Simulation summary

tetragonal Sr<sub>4</sub>CaCdPNBi<sub>2</sub> [P4mm, #99]
functional: GGA-PBEsol
remark: doubtful: the cell and its end members may not have kept one structure
energy of mixing from Sr4CaCdN2Bi2 and Sr4CaCdP2Bi2 in the P4/mmm structure: 18.09 meV/atom